Calculated properties

We ran r2SCAN on AgYSi (space group P-62m, hexagonal) and found that its net spin moment is 0.0 Bohr magnetons per atom.
When Nb2Bi2BaO9 (space group Fmm2, orthorhombic) is calculated with HSE06, the net spin moment is 0.0 Bohr magnetons per atom.
When GaPdHo (space group Pnma, orthorhombic) is calculated with PBEsol (remark: 4f moments left out), the net spin moment is 0.0 Bohr magnetons per atom.
We ran HSE06 on GaCuSeS (space group Cc, monoclinic) and found that its net spin moment is 0.0 Bohr magnetons per atom.
We ran HSE06 on ordered Mg0.5Zn0.5Se (space group Pmn2_1, orthorhombic) and found that its net spin moment is 0.0 Bohr magnetons per atom.
We ran HSE06 on In4Se3 (space group Pnnm, orthorhombic) and found that its net spin moment is 0.0 Bohr magnetons per atom.
We ran r2SCAN+rVV10 on RbMgAlF6 (space group Imma) and found that its net spin moment is 0.0 Bohr magnetons per atom.
When HfFeCl6 (space group P-31c, trigonal) is calculated with HSE06+D3, the net spin moment is 0.0 Bohr magnetons per atom.
We ran HSE06 on CuLaAsO (space group P4/nmm, tetragonal) and found that its net spin moment is 0.0 Bohr magnetons per atom.
We ran r2SCAN+U on LiIO3 (space group P63) and found that its net spin moment is 0.0 Bohr magnetons per atom.
We ran r2SCAN on Sr3W2O9 (space group R-3c) and found that its net spin moment is 0.0 Bohr magnetons per atom.
We ran r2SCAN+rVV10 on Nb2CuSi2 (space group Immm) and found that its net spin moment is 0.0 Bohr magnetons per atom.
When MoLiS2 (space group P-1, triclinic) is calculated with r2SCAN+rVV10, the net spin moment is 0.0 Bohr magnetons per atom.
We ran r2SCAN on Nd5Se7 (space group C2/m, monoclinic) (remark: 4f moments left out) and found that its net spin moment is 0.0 Bohr magnetons per atom.
We ran r2SCAN on BiSc2Tm (space group P4/mmm, tetragonal) (remark: 4f moments left out) and found that its net spin moment is 0.8 Bohr magnetons per atom.
When KSi2O3N (space group P6_322, hexagonal) is calculated with r2SCAN, the net spin moment is 0.0 Bohr magnetons per atom.
We ran r2SCAN on Zr3SiO8 (space group P-43m, cubic) and found that its net spin moment is 0.0 Bohr magnetons per atom.
We ran r2SCAN+rVV10 on SrSb2O7B2 (space group P6_3/m, hexagonal) and found that its net spin moment is 0.0 Bohr magnetons per atom.
We ran r2SCAN+rVV10 on Ni8Mo (space group I4/mmm, tetragonal) and found that its net spin moment is 0.2 Bohr magnetons per atom.
We ran r2SCAN on NiFe2B (space group I-4, tetragonal) and found that its net spin moment is 1.4 Bohr magnetons per atom.
When Bi3Ga4As (space group I-42m, tetragonal) is calculated with r2SCAN+rVV10, the net spin moment is 0.0 Bohr magnetons per atom.
When Bi4Tl7Cs3 (space group C2/m, monoclinic) is calculated with r2SCAN+rVV10, the net spin moment is 0.0 Bohr magnetons per atom.
We ran r2SCAN on WMg2N3 (space group C2/c, monoclinic) and found that its net spin moment is 0.0 Bohr magnetons per atom.
When Al2GaNa4Si3O12Br (space group Cc, monoclinic) is calculated with r2SCAN, the net spin moment is 0.0 Bohr magnetons per atom.
We ran r2SCAN on Cu4Au3Al (space group Immm) and found that its net spin moment is 0.0 Bohr magnetons per atom.
We ran r2SCAN on BaGdPd4Si4 (space group P4/mmm) and found that its net spin moment is 0.0 Bohr magnetons per atom.
We ran HSE06 on HgTeO4 (space group C2/c) and found that its net spin moment is 0.0 Bohr magnetons per atom.
When Ti2Hg3O7 (space group Cmc2_1, orthorhombic) is calculated with r2SCAN+rVV10, the net spin moment is 0.0 Bohr magnetons per atom.
We ran r2SCAN+rVV10 on Ba3Sb2S7 (space group C2/c, monoclinic) and found that its net spin moment is 0.0 Bohr magnetons per atom.
When MoTiB (space group Cmcm, orthorhombic) is calculated with r2SCAN, the net spin moment is 0.0 Bohr magnetons per atom.
We ran r2SCAN on BaAg2Sn2 (space group I4/mmm) and found that its net spin moment is 0.0 Bohr magnetons per atom.
We ran r2SCAN on Ni7V3 (space group C2/m, monoclinic) and found that its net spin moment is 0.3 Bohr magnetons per atom.